DFT results

Calculations on Ni diffusion in bulk bcc W with r²SCAN (remark: this method missed its lab check) yield an E_m of the substitutional Ni–W vacancy pair of 1.75 eV and a migration barrier of the Ni interstitial or interstitialcy of 0.11 eV.